According to r²SCAN, LiNa5B6O12 (space group P1) has a shear elastic modulus of 95 GPa and an E of 238 GPa. According to r2SCAN+rVV10, RhCoFeSbAs4 (space group P21/c) (remark: the magnetic order is undecided) has a magnetic moment per atom of 0.37 Bohr magnetons per atom. According to HSE06, Li24MnO15 (space group P-1) has a calculated electronic band gap of 3.20 eV. At the r2SCAN+rVV10 level, orthorhombic CoTe2 (space group Pnnm) shows a ΔHf of -0.19 eV per atom. Experiment gives it a formation enthalpy of -0.282 eV/atom (measured at 603-723 K, corrected to 298 K with estimated heat capacity change, emf cell). According to r²SCAN, AlMgH5 (space group P21/c) has a first-step weight loss due to H2 release of 5.37 %. According to r²SCAN, Sn5Ni24Mn3 (111) (space group Pm-3m) has a specific surface energy of 1.66 J/m². At the r2SCAN+rVV10 level, TiPbO4 (space group P2/c) shows a ΔHf of -2.17 eV per atom. At the r²SCAN level, NiAs-type FeSb (space group P63/mmc) shows a volume per atom of 18.5 Å³/atom. At the r²SCAN level, SrAgAl (space group Pmma) shows a volume per atom of 25.3 Å³/atom. At the r²SCAN level, TiWN2 (space group Imm2) shows a B0 of 354 GPa. At the r2SCAN+rVV10 level, Bi2CuInO6 (space group P1) shows a maximum magnetic moment on an individual atom of 0.54 Bohr magnetons, a magnetisation μ0M of 0.00 T and an energy of the lowest non-ferromagnetic order relative to the ferromagnetic state of -117 meV per magnetic atom. At the r²SCAN level, ordered Cd0.2Zn0.8O (space group Pna21) shows a magnetic moment per atom of 0.00 Bohr magnetons per atom. At the r²SCAN level, InMnAs (001) (space group P4/nmm) shows a specific surface energy of 0.10 J/m². At the HSE06 level, HfNa2S3 (space group Cmcm) shows a calculated direct gap Eg^dir of 2.19 eV, a density ρ of 3.66 g/cm³ and an energy above the lowest-energy combination of other phases of 128 meV atom⁻¹. According to r2SCAN+U, Fe9O14 (space group P-1) has a B0 of 194 GPa. At the r²SCAN level, ordered In0.5Ga1.5O3 (space group R3) shows a density ρ of 6.74 g/cm³, an energy above the lowest-energy combination of other phases of 44 meV atom⁻¹ and a cohesive energy Ec of 4.78 eV per atom. At the r²SCAN level, Ni4Nb4TaP4 (space group I4/m) shows a density ρ of 8.76 g/cm³, an energy above the lowest-energy combination of other phases of -9 meV atom⁻¹, a cohesive energy Ec of 5.98 eV per atom and a total DOS at the Fermi energy of 0.40 per eV per atom. According to r2SCAN+rVV10, Mn3ZnTe4 (space group I-42m) has a B0 of 45 GPa. At the r²SCAN level, the (312) surface of SnTcO4 (space group I41md) (remark: may be polar) shows a specific surface energy of 1.68 J/m². At the r²SCAN level, AuScSi (100) (space group F-43m) shows a workfunction of 3.86 eV. At the r2SCAN+rVV10 level, GaZn2CuS4 (space group P2221) (non-spin-polarized) shows a density ρ of 4.32 g/cm³ and a cohesive energy Ec of 3.70 eV per atom. According to r²SCAN, HfZn2O4 (space group Pnnm) has a density ρ of 7.43 g/cm³, an energy above the lowest-energy combination of other phases of 55 meV atom⁻¹ and a cohesive energy Ec of 5.46 eV per atom. According to r2SCAN+U, PtAu2CrO6 (space group Imma) (remark: the magnetic order is undecided) has a maximum magnetic moment on an individual atom of 2.21 Bohr magnetons, a magnetisation μ0M of 0.24 T, an abs(P(EF)) of 49 % and an energy of the lowest non-ferromagnetic order relative to the ferromagnetic state of 3 meV per magnetic atom. According to r2SCAN+rVV10, Ga2O5Se (space group P-1) has a volume per atom of 11.9 Å³/atom.